the gas-phase ion-pair formation e⁻ + Mg(NH2)(OtBu) → Mg(NH2)⁻ + OtBu⁺ (rearranged) + e⁻ was studied in B2GP-PLYP-D3(BJ)//ωB97X-D3(BJ) (remark: not checked against measurements), where its thermochemical threshold at 0 K equals 9.09 eV.